Simulation summary

monoclinic Ba3 Ca1 Ge1 N4 (space group C2, monoclinic) was studied in DFT-r2SCAN, where its total magnetic moment per atom equals 0.00 Bohr magnetons per atom.